DFT results

DFT-PBEsol predicts that orthorhombic LaCe2In2 (Imm2) (-1.6% uniaxial strain along [100]) has a d_max from La to its first coordination shell of 3.856 Å and an average Poisson strain of 0.709 %.

DFT-r2SCAN gives monoclinic LiLa2NbO6 (P21/c) (-0.5% uniaxial strain along [001]) a d_max from La to its first coordination shell of 2.818 Å and an average Poisson strain of 0.168 %.

DFT-r2SCAN predicts that LaZnHfAs3 (P21/m) (+2.4% uniaxial strain along [001]) has a d_max from La to its first coordination shell of 3.358 Å and an average Poisson strain of -0.835 %.

DFT-HSE06 predicts that LaMoN3 (P21/m) (+1% biaxial strain in the (001) plane) has a d_max from La to its first coordination shell of 2.547 Å.

DFT-r2SCAN predicts that monoclinic LaCe2Sn3Bi6 (C2/m) (+2% uniaxial strain along [010]) has a d_max from La to its first coordination shell of 3.618 Å and an average Poisson strain of -0.680 %.

DFT-r2SCAN gives monoclinic La4CuO7 (C2/m) (at 10 GPa) a d_max from La to its first coordination shell of 2.752 Å and a ΔV/V of -6.628 %.

DFT-HSE06 gives monoclinic LaAlTiO5 (C2/c) (-3% biaxial strain in the (001) plane) a d_max from La to its first coordination shell of 2.576 Å and a lattice strain perpendicular to the (001) planes of 1.970 %.

DFT-r2SCAN predicts that monoclinic Ca3LaRh4Sn8 (Cm) (at 3 GPa) has a d_max from La to its first coordination shell of 3.524 Å and a ΔV/V of -3.627 %.

DFT-HSE06 gives La7YO12 (Pm) (-1.6% biaxial strain in the (001) plane) a d_max from La to its first coordination shell of 2.956 Å and a lattice strain perpendicular to the (001) planes of 1.286 %.

DFT-r2SCAN gives orthorhombic LaYAl2O6 (Imm2) (at 12 GPa) a d_max from La to its first coordination shell of 2.891 Å and a ΔV/V of -5.100 %.

DFT-r2SCAN gives orthorhombic LaZn4Ga2 (Cmmm) a d_max from La to its first coordination shell of 3.450 Å.

DFT-r2SCAN predicts that monoclinic Ba2La2O5 (P21/c) (+0.75% biaxial strain in the (001) plane) has a d_max from La to its first coordination shell of 2.638 Å and a lattice strain perpendicular to the (001) planes of -0.638 %.

DFT-r2SCAN gives orthorhombic La2Pd2Ag (Cmmm) (-1% biaxial strain in the (001) plane) a d_max from La to its first coordination shell of 3.459 Å and a lattice strain perpendicular to the (001) planes of 0.956 %.

DFT-HSE06 predicts that monoclinic Sr2LaTaO6 (C2/m) (-3% biaxial strain in the (001) plane) has a d_max from La to its first coordination shell of 2.383 Å and a lattice strain perpendicular to the (001) planes of 3.026 %.

DFT-r2SCAN gives orthorhombic La4PdAg3 (Pmm2) (+0.75% biaxial strain in the (001) plane) a d_max from La to its first coordination shell of 3.366 Å and a lattice strain perpendicular to the (001) planes of -1.034 %.

DFT-r2SCAN gives orthorhombic La3Ni2Sn7 (Cmmm) (-0.8% uniaxial strain along [010]) a d_max from La to its first coordination shell of 3.634 Å and an average Poisson strain of 0.204 %.

DFT-r2SCAN predicts that monoclinic La8Sb3As2S3 (C2/m) (-0.5% uniaxial strain along [001]) has a d_max from La to its first coordination shell of 3.190 Å and an average Poisson strain of 0.147 %.